DFT results

Q: What does rVV10 give for C7H4Cl2O (P2_1, No. 4) (at 4 GPa) (remark: doubtful: two programs disagree under rVV10)?
A: The calculated smallest valence-to-conduction band gap at the same k-point is 2.120 eV.

Task: estimate the WC result for MoAu4 intermetallic (C2/m, No. 12).
Answer: net spin moment 0.0 Bohr magnetons per atom